We ran PET-MAD-S 1.6+D3(BJ) (machine-learned potential) on In4Ga2Te3Se3 in #156 and found that its enthalpy of formation is -0.54 eV atom⁻¹.
We ran HSE06 on Y3ScGa4 in #229 and found that its calculated bandgap is 0.00 eV.
When Ga4N2PAs in #8 is calculated with HSE06, the calculated bandgap is 0.00 eV.
When rock-salt HgO in Fm-3m (started as rocksalt) is calculated with PBEsol (remark: doubtful), the RI at 193 nm is 1.532. Experiment gives HgO (montroydite, Pnma) a refractive index of 2.5 (at 589 nm).
We ran MACE-MPA-0 (machine-learned potential) on Mg2CdZn4O7 in #160 and found that its average volume per atom is 12.9 Å3/atom.
We ran SevenNet-l3i5 (machine-learned potential) on Ru7Co in #225 (remark: without LO-TO splitting) and found that its highest-frequency Γ mode without LO–TO splitting is 241 cm-1.
We ran PBEsol on Cs2Rb2HgSb2 in R-3m and found that its enthalpy of formation is -0.45 eV atom⁻¹.
We ran LDA on C6H4BBrO2 in C2/c (-2.25% biaxial strain in the (001) plane) and found that its calculated bandgap is 3.64 eV.